Computed values

Task: estimate the ωB97X-D3(BJ) result for gaseous CBrI (name: bromoiodomethylene).
Answer: d(C–Br) 1.860 angstrom, d(C–I) 2.071 angstrom and θ(Br–C–I) 110 degrees